r²SCAN run on Pd2InSn (space group Pmmn) finished: E_f = -0.49 eV per atom
r²SCAN+rVV10 run on SnGaPo (space group R3̄m) finished: E_f = -0.12 eV per atom
r²SCAN run on GaZn₃Ni₃ (space group R3̄m) finished: E_f = -0.25 eV per atom
r²SCAN+U+rVV10 run on PtFe₂I₈ (space group C2/m) finished: E_f = -0.18 eV per atom
r²SCAN run on V₂ScCsO₇ (space group C2) finished: E_f = -2.83 eV per atom
r²SCAN run on L12 PtPd₃ finished: E_f = -0.02 eV per atom
r²SCAN+rVV10 run on PaSrLi₂Br₈ (space group P1̄) finished: E_f = -1.84 eV per atom
r²SCAN run on WRb₃O₃F₃ (space group R3) finished: E_f = -2.74 eV per atom